DFT results

LaVO4 in #152 by r²SCAN => Young's modulus 78 GPa
Cd2VO3(PO4) in #11 by r2SCAN+U => Young's modulus 98 GPa
V2WRh9 in R-3m by r²SCAN => Young's modulus 388 GPa
GdFeB4 in #65 by r²SCAN => Young's modulus 415 GPa